First-principles data

1. NaGeSbO5 (C2/c): r2SCAN + spin-orbit coupling energy separation of the spin-split valence bands 0.00 meV, VB spin-splitting coefficient α 0.00 eV Å, spin splitting of the conduction band 0.00 meV, linear spin-splitting coefficient of the conduction band 0.00 eV Å
2. Al₂S₃ (Fddd, orthorhombic): r2SCAN + spin-orbit coupling energy separation of the spin-split valence bands 0.00 meV, VB spin-splitting coefficient α 0.00 eV Å, spin splitting of the conduction band 0.00 meV, linear spin-splitting coefficient of the conduction band 0.00 eV Å
3. CsF₅Si (Imm2, orthorhombic): r2SCAN + spin-orbit coupling energy separation of the spin-split valence bands 0.00 meV, spin splitting of the conduction band 0.00 meV
4. (C₁₂H₁₄N₂)Cl₂ (P-1, triclinic): r2SCAN + spin-orbit coupling energy separation of the spin-split valence bands 0.00 meV, VB spin-splitting coefficient α 0.00 eV Å, spin splitting of the conduction band 0.00 meV, linear spin-splitting coefficient of the conduction band 0.00 eV Å
5. AgK₅P₂ (P6₃/mmc, hexagonal): r2SCAN + spin-orbit coupling energy separation of the spin-split valence bands 0.00 meV, VB spin-splitting coefficient α 0.00 eV Å, spin splitting of the conduction band 0.00 meV, linear spin-splitting coefficient of the conduction band 0.00 eV Å
6. SrCaSi (P4/nmm): r2SCAN + spin-orbit coupling energy separation of the spin-split valence bands 0.00 meV, VB spin-splitting coefficient α 0.00 eV Å, spin splitting of the conduction band 0.00 meV, linear spin-splitting coefficient of the conduction band 0.00 eV Å
7. IO₆Sr₃ (R-3, rhombohedral): r2SCAN + spin-orbit coupling energy separation of the spin-split valence bands 0.00 meV, VB spin-splitting coefficient α 0.00 eV Å, spin splitting of the conduction band 0.00 meV, linear spin-splitting coefficient of the conduction band 0.00 eV Å
8. N₁₄P₈Sr (Cmcm, orthorhombic): r2SCAN + spin-orbit coupling energy separation of the spin-split valence bands 0.00 meV, VB spin-splitting coefficient α 0.00 eV Å, spin splitting of the conduction band 0.00 meV, linear spin-splitting coefficient of the conduction band 0.00 eV Å
9. C8H8AgF3N4O3S (P-1): r2SCAN + spin-orbit coupling energy separation of the spin-split valence bands 0.00 meV, VB spin-splitting coefficient α 0.00 eV Å, spin splitting of the conduction band 0.00 meV, linear spin-splitting coefficient of the conduction band 0.00 eV Å
10. Na2YCl5 (Cmcm): r2SCAN + spin-orbit coupling energy separation of the spin-split valence bands 0.00 meV, VB spin-splitting coefficient α 0.00 eV Å, spin splitting of the conduction band 0.00 meV, linear spin-splitting coefficient of the conduction band 0.00 eV Å
11. Cu₂MoO₄ (Fddd, orthorhombic): r2SCAN + spin-orbit coupling energy separation of the spin-split valence bands 0.00 meV, VB spin-splitting coefficient α 0.00 eV Å, spin splitting of the conduction band 0.00 meV, linear spin-splitting coefficient of the conduction band 0.00 eV Å
12. BaCeS₃ (Pnma, orthorhombic): r2SCAN + spin-orbit coupling energy separation of the spin-split valence bands 0.00 meV, VB spin-splitting coefficient α 0.00 eV Å, spin splitting of the conduction band 0.00 meV, linear spin-splitting coefficient of the conduction band 0.00 eV Å
13. KMoO₆Sb (Ima2, orthorhombic): r2SCAN + spin-orbit coupling energy separation of the spin-split valence bands 0.00 meV, spin splitting of the conduction band 23 meV, linear spin-splitting coefficient of the conduction band 0.14 eV Å
14. BrCl₃Se (Cc, monoclinic): r2SCAN + spin-orbit coupling energy separation of the spin-split valence bands 6 meV, VB spin-splitting coefficient α 0.11 eV Å, spin splitting of the conduction band 9 meV
15. F₅GeRb (P4/mmm, tetragonal): r2SCAN + spin-orbit coupling energy separation of the spin-split valence bands 0.00 meV, VB spin-splitting coefficient α 0.00 eV Å, spin splitting of the conduction band 0.00 meV, linear spin-splitting coefficient of the conduction band 0.00 eV Å
16. BaF₈Hg₂Zn (P2/m, monoclinic): r2SCAN + spin-orbit coupling energy separation of the spin-split valence bands 0.00 meV, VB spin-splitting coefficient α 0.00 eV Å, spin splitting of the conduction band 0.00 meV, linear spin-splitting coefficient of the conduction band 0.00 eV Å
17. KS₃SiTl (C2/m, monoclinic): r2SCAN + spin-orbit coupling energy separation of the spin-split valence bands 0.00 meV, VB spin-splitting coefficient α 0.00 eV Å, spin splitting of the conduction band 0.00 meV, linear spin-splitting coefficient of the conduction band 0.00 eV Å
18. C₁₆H₂₂Br₂N₂ (P-1, triclinic): r2SCAN + spin-orbit coupling energy separation of the spin-split valence bands 0.00 meV, VB spin-splitting coefficient α 0.00 eV Å, spin splitting of the conduction band 0.00 meV, linear spin-splitting coefficient of the conduction band 0.00 eV Å
19. Br₃Cs₂K (P-3m1, trigonal): r2SCAN + spin-orbit coupling energy separation of the spin-split valence bands 0.00 meV, VB spin-splitting coefficient α 0.00 eV Å, spin splitting of the conduction band 0.00 meV, linear spin-splitting coefficient of the conduction band 0.00 eV Å
20. AlLi₄O₈Rh₃ (R-3m, rhombohedral): r2SCAN + spin-orbit coupling energy separation of the spin-split valence bands 0.00 meV, VB spin-splitting coefficient α 0.00 eV Å, spin splitting of the conduction band 0.00 meV, linear spin-splitting coefficient of the conduction band 0.00 eV Å
21. As₂Cl₉Rb₃ (P-3m1, trigonal): r2SCAN + spin-orbit coupling energy separation of the spin-split valence bands 0.00 meV, VB spin-splitting coefficient α 0.00 eV Å, spin splitting of the conduction band 0.00 meV, linear spin-splitting coefficient of the conduction band 0.00 eV Å
22. NaHgPO4 (Cmcm): r2SCAN + spin-orbit coupling energy separation of the spin-split valence bands 0.00 meV, VB spin-splitting coefficient α 0.00 eV Å, spin splitting of the conduction band 0.00 meV, linear spin-splitting coefficient of the conduction band 0.00 eV Å
23. C₆H₁₈I₄N₂Pb (P2₁/c, monoclinic): r2SCAN + spin-orbit coupling energy separation of the spin-split valence bands 0.00 meV, VB spin-splitting coefficient α 0.00 eV Å, spin splitting of the conduction band 0.00 meV, linear spin-splitting coefficient of the conduction band 0.00 eV Å
24. beta-BaCu₄S₃: r2SCAN + spin-orbit coupling energy separation of the spin-split valence bands 0.00 meV, VB spin-splitting coefficient α 0.00 eV Å, spin splitting of the conduction band 0.00 meV, linear spin-splitting coefficient of the conduction band 0.00 eV Å
25. ordered Cs₀.₅Rb₁.₅CdGe (Pm, monoclinic): r2SCAN + spin-orbit coupling energy separation of the spin-split valence bands 1 meV, spin splitting of the conduction band 0.00 meV, linear spin-splitting coefficient of the conduction band 0.14 eV Å
26. CaF₁₂K₄Zn₃ (Im-3m, cubic): r2SCAN + spin-orbit coupling energy separation of the spin-split valence bands 0.00 meV, VB spin-splitting coefficient α 0.00 eV Å, spin splitting of the conduction band 0.00 meV, linear spin-splitting coefficient of the conduction band 0.00 eV Å
27. AgCl₆KMg (C2, monoclinic): r2SCAN + spin-orbit coupling energy separation of the spin-split valence bands 0.00 meV, spin splitting of the conduction band 6 meV
28. Br₂O₅Sb₄ (P2₁/c, monoclinic): r2SCAN + spin-orbit coupling energy separation of the spin-split valence bands 0.00 meV, VB spin-splitting coefficient α 0.00 eV Å, spin splitting of the conduction band 0.00 meV, linear spin-splitting coefficient of the conduction band 0.00 eV Å
29. Cl₂HgInTl (P2₁/m, monoclinic): r2SCAN + spin-orbit coupling energy separation of the spin-split valence bands 0.00 meV, VB spin-splitting coefficient α 0.00 eV Å, spin splitting of the conduction band 0.00 meV, linear spin-splitting coefficient of the conduction band 0.00 eV Å
30. Na2HPO4 (P21): r2SCAN + spin-orbit coupling energy separation of the spin-split valence bands 0.00 meV, spin splitting of the conduction band 0.00 meV
31. Cu₂O₂S₂Sr₂Zn (I4/mmm, tetragonal): r2SCAN + spin-orbit coupling energy separation of the spin-split valence bands 0.00 meV, VB spin-splitting coefficient α 0.00 eV Å, spin splitting of the conduction band 0.00 meV, linear spin-splitting coefficient of the conduction band 0.00 eV Å
32. Cl₆Fr₂HgPd (I4/mmm, tetragonal): r2SCAN + spin-orbit coupling energy separation of the spin-split valence bands 0.00 meV, VB spin-splitting coefficient α 0.00 eV Å, spin splitting of the conduction band 0.00 meV, linear spin-splitting coefficient of the conduction band 0.00 eV Å